First-principles data

[RPBE] substitutional Sn on the W sublattice at the (211) twin boundary in C11b WSi2, area per solute atom of 0.85 nm² (remark: not checked against measurements): Rice-Wang change in the work of separation per solute atom (negative if embrittling) (solute at its most stable site on either fracture surface) = -3.46 eV
[r2SCAN] Mn substituting for Cu at the coincidence interface of Al-terminated θ-CuAl2(001) with N-terminated WC-type TaN(0001), one solute atom per 1.08 nm², matched at 3:15 surface cells, rotated by 15°, TaN strained by 0.1% and -3.7% (remark: this method missed its lab check; an idealized interface, with no sites tried inside the TaN; the fracture surfaces are metastable; the conductor would break within itself first): Rice-Wang change in the work of separation per solute atom (negative if embrittling) (solute on the CuAl2 fracture surface) = -0.20 eV, change in the work of separation per area (solute on the CuAl2 fracture surface) = -0.03 J/m²
[PBEsol] Pd at the Σ11 (332)[1-10] symmetric tilt grain boundary in fcc Cu, one solute atom per 1.20 nm² (remark: only its sign in r2SCAN was checked against measurements): Rice-Wang change in the work of separation per solute atom (negative if embrittling) (solute left where the cleavage finds it) = 0.15 eV
[RPBE] tantalum substituted for aluminum at the symmetrical Σ11 (113)[1-10] tilt boundary in Al3Sc with the L1_2 structure, area per solute atom of 1.11 nm² (remark: not checked against measurements): Rice-Wang change in the work of separation per solute atom (negative if embrittling) (solute at its most stable site on either fracture surface) = 0.25 eV